DFT results

HSE06 gives Te_O in monoclinic zirconium(IV) oxide (charge -1, spin 1/2, on the O site with 3 Zr at a mean 2.09 Å, about C1 symmetry, nucleus: Zr with 7 O at 2.06 to 2.26 Å, 3.22 Å from the atom with the most spin) (remark: not checked against measurements) a quadrupole interaction constant eQV_zz/h for zirconium-91 of -32.2 MHz and a ηQ of 0.76.